| compound | symmetry | case | theory | remark | result | measured |
|---|---|---|---|---|---|---|
| orthorhombic BaZrTe$_{6}$ | Amm2 | 2D slab, 1 layer | LDA | doubtful | work function Φ 4.56 eV | - |
| vanadium dioxide(R) | - | point defect W$_{\mathrm{V}}$, 1 in 8 | r2SCAN | - | density of states within about 0.4 eV of the Fermi energy 0.357 states/eV per atom; spin polarization around the Fermi energy 99.38 %; net μ$_{spin}$ per cell 9 μ_B; largest single-site spin moment (m$_{max}$) 1.137 μ_B | - |
| monoclinic Al$_{7}$InP$_{6}$As$_{2}$ | C2 | - | PET-MAD-S 1.6+D3(BJ) (machine-learned potential) | - | G$_{H}$ 42.79 GPa; Hill Young's modulus E$_{H}$ 108.1 GPa; highest Γ-point phonon frequency of the simulation cell 457.6 cm⁻¹; excess enthalpy over a mechanical mixture of I212121 In$_{4}$P$_{3}$As and I212121 Al$_{4}$P$_{3}$As 7.546 meV atom⁻¹ | - |
| IrO2 | P42/mnm | - | r2SCAN | - | length of lattice vector a 4.508 Å; lattice parameter c 3.177 Å | a = 4.498, c = 3.154 Å (tetragonal) |
| hexagonal SiC (silicon carbide) | P6$_{3}$/mmc | (10$\bar{1}$0)-oriented surface, 9.9 Å film | PBE | - | density of states within about 0.2 eV of the Fermi energy 0.414 states/eV per atom | - |
| InGaAs2 | P3m1 | neutral In vacancy (site 1 of 3), 48-atom cell | r2SCAN | doubtful: the moment doesn't fit the electron count, so bands are partly filled on this k-mesh | net μ$_{spin}$ per cell 1.13 μ_B; largest single-site spin moment (m$_{max}$) 0.319 μ_B | - |
| wurtzite zinc oxide | - | point defect N$_{\mathrm{O}}$, 12.5% N | PBE+D3 | doubtful: the moment doesn't fit the electron count, so bands are partly filled on this k-mesh | net μ$_{spin}$ per cell 0.643 μ_B; largest single-site spin moment (m$_{max}$) 0.111 μ_B | - |
| orthorhombic MgCuP | Pnma | point defect Cd$_{\mathrm{Cu}}$, 1 in 8 | r2SCAN | - | substitution energy 2.04 eV | - |
| rhombohedral Al$_{2}$S$_{3}$ (aluminum sulfide) | R$\bar{3}$c | (10$\bar{1}$0)-oriented surface, 7.0 Å film | PBEsol | - | computed band gap 2.16 eV | bulk Al2S3 (P61): band gap = 4.1 eV |
| InAlGa2O6 | R3 | - | PBEsol | - | volume per atom 10.1 Å^3/atom | - |
| CoNiAl2 | Cmcm | - | PBE | - | total magnetic moment per atom 0.10 μB per atom | - |
| trigonal Ga$_{2}$PSb | P3m1 | - | PBEsol | - | length of lattice vector a 4.067 Å; lattice parameter c 6.736 Å | - |
| monoclinic Zr$_{2}$SSe$_{3}$ | Cm | 2D slab, 3 layers | LDA | - | computed band gap 0.40 eV | - |
| tetragonal CuBiOTe | P4/nmm | (100)-oriented surface, 10.0 Å film | PBE+D3(BJ) | doubtful: it includes the strain energy of another functional's geometry | surface energy γ 0.71 J m⁻² | - |
| orthorhombic HfTiSi$_{2}$ | Pmn2$_{1}$ | point defect Ge$_{\mathrm{Si}}$ (next to 3 Hf, 2 Si and 4 Ti), 1 in 16 | PBE | - | density of states within about 0.4 eV of the Fermi energy 0.359 states/eV per atom | - |
| W$_{2}$Te$_{3}$S | - | 2D slab | RPBE | doubtful | VBM depth below vacuum 4.53 eV | - |